Simulation summary

formula & space group & method & remark & result \\
\hline
BaAcON & Pca2₁, #29 & r2SCAN+rVV10 & - & energy above the convex hull 67 meV per atom; cohesive energy 5.45 eV per atom; theoretical density 6.70 g/cm^3; heat of formation with spin-orbit effects included -2.028 eV per atom \\
SrPd₃P & P4mm, #99 & DFT-r2SCAN & - & ΔH_f -0.84 eV per atom \\
ScPdCuAu & I4̄m2, #119 & DFT-r2SCAN & - & shortest Pd–Au bond length 2.81 Å; shortest Sc–Cu bond length 2.81 Å \\
WRhPt₂ & I4̄m2, #119 & DFT-r2SCAN & - & plasma energy ħω_p 5.24 eV; root-mean-square Fermi velocity 4.85 ×10⁵ m/s; resistivity–mean free path product (ρλ) 9.28 ×10⁻¹⁶ Ω m²; smallest principal plasma frequency 5.20 eV; highest plasma frequency ω_p in any direction 5.25 eV; resistivity–mean free path product along the best axis 9.02 ×10⁻¹⁶ Ω m² \\
GdCdTiSbO₇ & Imma, #74 & DFT-HSE06 & - & calculated band-gap energy 4.48 eV \\
Sm₂Mn₃Sb₄S₁₂ & P1̄, #2 & r2SCAN shifted to the HSE06 gap & - & n_∞ 3.03; high-frequency dielectric constant ε_∞ 9.17; RI at 589 nm 3.55; optical birefringence (λ → ∞) 0.258; birefringence value (Δn) at λ = 589 nm 0.393; direct optical absorption onset E_onset at 1 μm⁻¹ 2.07 eV \\
Nb₆GaAl & Pm3̄, #200 & DFT-r2SCAN & - & 4d orbital population per Nb atom (occupied states) 4.3; Nb 4d-band center vs. E_F (occupied states) -1.87 eV; 4s orbital population per Ga atom (occupied states) 1.0; Ga 4s-band center vs. E_F (occupied states) -7.05 eV; 4p orbital population per Ga atom (occupied states) 2.3; Ga 4p-band center vs. E_F (occupied states) -2.62 eV \\
Ca₈P₅Se & I4̄, #82 & DFT-r2SCAN & - & optical absorption per unit volume of a small spherical particle in water between 400 and 700 nm 2.7 μm²/μm³; optical absorption per unit volume of a small spherical particle in water between 700 and 1350 nm 5.2 μm²/μm³ \\
Tl₂MnUTe₄ & P2/m, #10 & r2SCAN+rVV10 & - & Mn magnetic moment 4.48 μB; U magnetic moment 2.29 μB \\
Sr₂CaZn₂Ge₂ & R3̄m, #166 & r2SCAN+rVV10 & - & partial DOS of Sr 4d states at E_F per eV and Sr atom 0.62; partial DOS of Ca 3d states at E_F per eV and Ca atom 0.23; partial DOS of Zn 3d states at E_F per eV and Zn atom 0.003; partial DOS of Ge 4s states at E_F per eV and Ge atom 0.006; partial DOS of Ge 4p states at E_F per eV and Ge atom 0.093 \\
NaLiSn₂Se₄ & Fmm2, #42 & r2SCAN+rVV10 & - & shortest Li–Se bond length 2.54 Å; shortest Sn–Se bond length 2.68 Å; shortest Na–Se bond length 2.80 Å \\
CuZn₂GaSe₄ & R3m, #160 & DFT-r2SCAN & - & plasma energy ħω_p 1.64 eV; root-mean-square Fermi velocity 3.11 ×10⁵ m/s; resistivity–mean free path product (ρλ) 62.2 ×10⁻¹⁶ Ω m²; smallest principal plasma frequency 0.90 eV; highest plasma frequency ω_p in any direction 1.90 eV; resistivity–mean free path product along the best axis 47.9 ×10⁻¹⁶ Ω m² \\
Cm₂BrCl₅ & Pm, #6 & r2SCAN+rVV10 & - & electron DOS mass m_de 30 m_0; CB effective density of states at 300 K 4.2e+21 cm⁻³; spacing of the two lowest conduction bands in the spin channel of the CBM 0.00 eV; hole effective mass m_h* 4.5 m_0; density-of-states mass m_d* for holes 7.7 m_0; N_V (300 K) 5.4e+20 cm⁻³ \\
C₁₆H₁₆BrNO₅ & P2₁, #4 & r2SCAN+rVV10 & - & hole mass along the b-axis 1.4 m_0 \\
BaAlSi₂ & Pnma, #62 & DFT-r2SCAN & - & ΔH_f -0.34 eV per atom \\
K₂PmSmSe₄ & P2/m, #10 & DFT-HSE06 & 4f levels left out & calculated minimum direct band gap 2.63 eV \\